Calculated properties

α-cristobalite SiO2(101) surface with 4.9 single silanol groups/nm², reaction O-GaMe2* + iPrOH → O-GaMe(OiPr)* + CH4 (co-reactant's ligand exchange; following O-H* + GaMe3 → O-GaMe2* + CH4; the grafted Ga is bonded to one O and one OH of the surface), 1.63 nm² cell by HSE06-D3(BJ)//r²SCAN+rVV10 (remark: r2SCAN+rVV10 missed its lab check on barriers) => reaction barrier with respect to the adsorbed initial state 1.26 eV, saddle-point energy relative to the reactant asymptote 0.24 eV, backward activation energy from the adsorbed product complex 1.14 eV